Calculations on cubic InP in F-43m with GLLB-SC yield an electron effective mass of 0.08 mₑ. In the lab, it shows an electron mass of 0.08 m_e (300 K).